Calculated properties

crystal  space group  case  functional  remark  work function φ [eV]
Sr6PtBi2 (10-10)  P-62m  15.2 Å thick film  r2SCAN meta-GGA  -  2.40
Mg4ScSe5 (001)  I4/mmm  13.7 Å thick film  DFT (PBEsol)  -  3.01
Sc3RhNi2  P4/mmm  (110) surface, 4.4 Å film  r2SCAN+rVV10  -  3.46
NaSO2 (001)  P2/c  8.6 Å thick film  DFT-LDA  -  4.03
Rb2TcCl2Br4 (101)  I4/mmm  5.8 Å thick film  DFT-LDA  -  5.07
Hf5Zn (110)  P4/mmm  6.7 Å thick film  DFT-LDA  doubtful  3.68
BaAuBiSe3  P21/m  (100) surface, 8.4 Å film  WC  -  4.47
Mg2La3Au3Sn (010)  Amm2  19.6 Å thick film  r2SCAN+SOC  -  3.05
BaNiF6  -  (11-20) film, about 11 Å thick, with Cl for the outermost F  HSE12  doubtful: this k-mesh is coarse for a metal  5.76
ordered InP0.5Sb0.5 (010)  P21/m  8.3 Å thick film  WC  -  4.40
B19 VPt (001)  -  4.7 Å thick film  BEEF-vdW  -  5.28
SrFeN2  -  (110) film, about 9 Å thick (on the ordered crystal's own axes), with P for the outermost N  r2SCAN meta-GGA  -  3.14
MoCoP (100)  Pnma  5.7 Å thick film  DFT-LDA  -  5.25
MgIn2As2  -  (10-10) film, about 10 Å thick (on the ordered crystal's own axes), with Al for the outermost In  WC  -  4.68
Ra2AuO3 (001)  Immm  13.4 Å thick film  r2SCAN meta-GGA  -  1.32
LaPdSn (10-10)  P-62m  19.7 Å thick film  r2SCAN meta-GGA  -  2.68
Hf3MoRu2 (110)  P4/mmm  4.5 Å thick film  optB88-vdW  -  4.22
WMn2Ga (110)  P4/mmm  4.2 Å thick film  r2SCAN meta-GGA  doubtful  4.77
CaPtP (11-20)  P63/mmc  8.0 Å thick film  mBEEF  -  4.05
CaLa5Au6  Immm  (100) surface, 7.9 Å film  HSE06 hybrid DFT  -  2.83
LaCo2SiP (100)  I4mm  3.9 Å thick film  DFT (PBEsol)  -  3.92
ScZrNi2 (110)  Fm-3m  4.5 Å thick film  r2SCAN meta-GGA  -  3.42
HfPt2Cu (100)  I4/mmm  4.0 Å thick film  DFT (PBEsol)  -  4.79
IrRhCoCu (11-20)  P3m1  4.0 Å thick film  DFT (PBEsol)  -  4.49